Al5P3N2 (R3m), (11-20) surface, 7.2 Å film by r2SCAN (remark: doubtful: it includes the strain energy of another functional's geometry) -> surface energy σ 0.6 J/m^2